DFT results

Task: estimate the HSE06@PBE result for rhombohedral ZnCdS2 (11-20) (R3m, rhombohedral) (6.0-Å-thick slab).
Answer: theoretical bandgap 2.97 eV

Q: What does PET-OMat-S (machine-learned potential) give for trigonal Si6SnGe5 (P31m, trigonal)?
A: The polycrystalline longitudinal elastic wave velocity v_l is 5.786 km s⁻¹, the aggregate shear-wave velocity V_S is 3.474 km s⁻¹ and the elastic Debye temperature θ_D is 403.2 K.

Task: estimate the MACE-MPA-0+D3(BJ) (machine-learned potential) result for a sheet of Nb2SeS3Br4 (Cm) (3 layers).
Answer: cleavage energy E_cl 0.38 J m-2

Task: estimate the DFT-PBE result for C16 NiZr2 (101) (8.2-Å-thick slab).
Answer: density of states within about 0.2 eV of the Fermi energy 1.266 states/eV per atom

Task: estimate the DFT-PBE result for the (010) surface of HfSnO4 (Pnc2) (9.8 Å film).
Answer: electron affinity (EA) 5.29 eV

Task: estimate the DFT-PBE result for orthorhombic Pt3Ni3Zr2Hf4Ge6 (Pmm2, orthorhombic) (remark: doubtful: it includes the strain energy of another functional's geometry).
Answer: mixing energy relative to Zr2NiPtGe2 and Hf2NiPtGe2 in the P-4m2 structure -4.124 meV per atom

Q: What does DFT-r2SCAN give for monoclinic GaScY2N4 (010) (Cm, monoclinic) (4.9-Å-thick slab)?
A: The surface formation energy is 2.47 J m-2.

Task: estimate the DFT (LDA) result for trigonal Ga2AsBi (P3m1, trigonal).
Answer: ΔH_f -0.06 eV/atom

Task: estimate the DFT-PBE result for the (100) surface of Sn2SSe (Pmn21) (4.1 Å film).
Answer: theoretical E_g^dir 1.063 eV

Q: What does r2SCAN0 give for a neutral missing gallium atom in monoclinic Al2GaBN4 (Pm, monoclinic) (32-site supercell)?
A: The theoretical energy of the lowest unoccupied state relative to the highest occupied state is 1.568 eV, the total spin moment per cell is 3 Bohr magnetons and the largest local magnetic moment (spin contribution) is 0.614 Bohr magnetons.

Q: What does MACE-MPA-0 (machine-learned potential) give for the (100) surface of CuBiOTe (P4/nmm) (4.1 Å film)?
A: The surface formation energy is 0.21 J m-2.

Task: estimate the DFT-PBEsol result for orthorhombic InNi2YLu (010) (Amm2, orthorhombic) (3.8-Å-thick slab).
Answer: surface formation energy 1.46 J m-2

Task: estimate the WC result for Bi substituting for S in S (P3221) (1 in 27) (remark: doubtful: it includes the strain energy of another functional's geometry).
Answer: energy of substitution 0.64 eV

Task: estimate the r2SCAN+D3(BJ) result for Ga2TeS (R3m).
Answer: cell parameter a 3.852 Å, lattice parameter c 24.14 Å, D_calc 4.804 g cm⁻³, average nearest-neighbor distance 2.462 Å and avg. interlayer spacing 8.047 Å

Q: What does HSE06@PBE give for a sheet of InGaSeTe (R3m) (3 layers)?
A: The theoretical bandgap is 0.72 eV.

Q: What does DFT-PBE give for monoclinic TiHfS4 (Pc, monoclinic)?
A: The ΔH_f is -1.27 eV/atom.

Task: estimate the DFT-PBE result for wurtzite CdS (10-10) (P6_3mc, hexagonal) (10.9-Å-thick slab).
Answer: surface formation energy 0.32 J m-2

Q: What does DFT (LDA) give for orthorhombic NbTaAsP (010) (Imm2, orthorhombic) (5.1-Å-thick slab)?
A: The density of states within about 0.2 eV of the Fermi energy is 0.905 states/eV per atom.

Q: What does DFT-PBEsol give for a (0001)-oriented film of Bi (ca. 8 Å thick, outermost bismuth exchanged for indium) (remark: doubtful)?
A: The density of states within about 0.2 eV of the Fermi energy is 0.397 states/eV per atom.

Task: estimate the r2SCAN+rVV10 result for neutral interstitial sulfur in monoclinic PtSnS4 (P2/m, monoclinic) (relative to the pure elements, supercell of 24 atoms) (remark: doubtful: it includes the strain energy of another functional's geometry).
Answer: E_form 2.30 eV

Q: What does RPBE give for a freestanding sheet of FeAlP2S6?
A: The net spin moment is 0.30 μB/atom.

Q: What does DFT-r2SCAN give for L12 AlNi3 (111) (6.1-Å-thick slab) (remark: doubtful: it includes the strain energy of another functional's geometry)?
A: The surface formation energy is 2.09 J m-2.

Task: estimate the DFT-r2SCAN result for monoclinic Hf3CN2 (C2/c, monoclinic).
Answer: cell parameter a 5.598 Å, unit cell dimension b 9.680 Å and lattice parameter c 5.593 Å

Q: What does DFT-PBE give for a neutral O vacancy (site 1 of 5) in W3MoO12 (Pmm2) (32-atom cell)?
A: The mean radial shift ⟨Δr⟩ of the defect's first neighbours (negative if inward) is 0.433 Å and the largest displacement magnitude among host-lattice atoms is 0.433 Å.